compound  system  functional  remark  Ta 4f7/2 binding energy (referenced to the Fermi level, calibrated to one measured line) [eV]  E$_B$(Ta 4f7/2) − E$_B$(substrate Ta 4f7/2) [eV]
clean Ta(110)  surface Ta atom (bonded to 10 Ta, and to N of the adsorbate; 0.1 Å above the adsorbate-free surface's top heavy atom) beside intact adsorbed pyridine, surface concentration Γ = 0.81 nm⁻²  PBEsol ΔSCF on r2SCAN+rVV10 geometries  its lab check passed, but had no case like this  22.26  0.69